## Li₃Cu₂Al₅S₁₀ [P2₁, #4]
r2SCAN meta-GGA results
formation energy: -1.3 eV per atom

## La₃Co₄Si₂B₂Br [P4/mmm, #123]
r2SCAN meta-GGA results
formation energy: -0.7 eV per atom

## CuTl2Pb2 [P4bm]
r2SCAN meta-GGA results
formation energy: 0.1 eV per atom

## Ca2ZrO4 [Pbam]
r2SCAN meta-GGA results
formation energy: -3.5 eV per atom

## LiAlGeSiN₄ [Pc, #7]
r2SCAN meta-GGA results
formation energy: -1.1 eV per atom

## RbNaInAlF₆ [F4̄3m, #216]
r2SCAN+rVV10 results
formation energy: -3.2 eV per atom

## CoGaS₃ [P321, #150]
r2SCAN+rVV10 results
formation energy: -0.6 eV per atom

## SrLaInS4 [Pnma]
r2SCAN+rVV10 results
formation energy: -1.9 eV per atom

## PbNd₆O₄(PO₄)₄ [P1̄, #2]
HSE06 hybrid DFT results
formation energy: -3.0 eV per atom

## Cd2Zn2Te3Se [C2]
HSE06+D3 results
formation energy: -0.6 eV per atom

## Ta6W20Cu [Im-3m], no spin
r2SCAN meta-GGA results
formation energy: 0.0 eV per atom

## Ru₂TaWO₈ [Imm2, #44]
r2SCAN meta-GGA results
formation energy: -2.0 eV per atom